Compound  Case  Method  Remark  Result
amorphous InGaZnO4 of low density (4.75 g/cm³)  O atom (bonded to 1 In and 2 Zn; 2.92 Å from the defect) at an O vacancy (charge 0; the missing O was bonded to 2 Ga and 1 Zn; nearest metals Zn at 1.3 Å, Ga at 1.6 Å, Ga at 1.7 Å, Ga at 3.5 Å and In at 3.8 Å)  r²SCAN  not checked against measurements; a learned potential made the glass; with the core hole its sign may differ  initial-state contribution to the O 1s binding energy shift from the average over O atoms in the defect-free film -0.23 eV; initial-state chemical shift of the O 1s XPS binding energy from the same atom's defect-free value 0.04 eV
m-hafnium oxide  interstitial B (B(i)), charge -2, spin 1/2, about C1 symmetry, nucleus: Hf with 7 O at 2.03 to 2.29 Å and 1 B at 2.55 Å, 2.55 Å from the atom with the most spin  HSE06  this charge is never the stable one  Voronoi spin population of the atom 0.149 electrons; spin-up minus spin-down s occupation in the atom's PAW sphere 0.001 electrons; local p-channel spin population (PAW-sphere projection) 0.002 electrons; Nd↑ − Nd↓ in the atom's PAW sphere 0.134 electrons
PH3 on α-cristobalite SiO2 (101) with 4.9 CH3 groups bonded to Si per square nanometre  non-dissociative adsorption, θ = 0.61 nm⁻²  rev-vdW-DF2//r²SCAN+rVV10  not checked against measurements  ΔE_ads (negative means binding) -0.17 eV
elementary step W(CH3)2* + * → W(CH3)* + CH3* on W(110)  -  rev-vdW-DF2  -  tungsten-carbon distance in the activated complex (bond being broken) 3.33 Å; rigid-slab imaginary frequency at the first-order saddle point, given as a positive number 61 cm⁻¹; q_ads(TS), net Bader charge -0.74 e; change in forward activation energy on including zero-point energy -0.02 eV
β-silicon nitride  native Si interstitial (Si(i)), charge state +2, C1 symmetry  r²SCAN  -  interatomic distance d_Si–N from the defect Si, averaged over 2 adjacent N atoms 2.077 Å; net integrated spin magnetization 0 μ_B
the reaction H2* → 2 H* on Ru(10-15) precovered with 2.4 (EtCp) per nm²  1.69 nm² cell  harmonic transition-state theory on rev-vdW-DF2  this method missed its lab check on clean surfaces' barriers; it may split as it lands  log10 k_fwd (s⁻¹) at 200 °C 13.0; log10 k_fwd (s⁻¹) at 300 °C 13.1; log10 k_fwd (s⁻¹) at 400 °C 13.1
clean Si(001)-(2×1) terraces separated by rebonded SB steps  reaction SiH4(g) → SiH3* + H* (dissociative adsorption) at two neighbouring rebonded atoms at a step's foot (bare Si and bare Si), 4.73 nm² simulation cell  transition-state theory on RPBE//r²SCAN+rVV10  r2SCAN+rVV10 missed its lab check on barriers; the steps were kept buckled, though a level form with spins is lower in some methods  log10 r (r in s⁻¹ per free site), from the gas phase at 1 Torr and 400 °C 1.6; log10 r (r in s⁻¹ per free site), from the gas phase at 1 Torr and 600 °C 2.0; log10 r (r in s⁻¹ per free site), from the gas phase at 1 Torr and 800 °C 2.3; log10 r (r in s⁻¹ per free site), from the gas phase at 1 Torr and 1000 °C 2.5
polar orthorhombic HfO2 (space group 29) with cation-site Ni at 6.25% and compensating O vacancies on 3.12% of the O sublattice  zero stress, single Hf30Ni2O62 SQS, lowest-energy unconstrained switching path found, 32 f.u. reversed  r²SCAN  not checked against measurements; an electronic state is unsure  polarization reversal barrier 40.4 meV per formula unit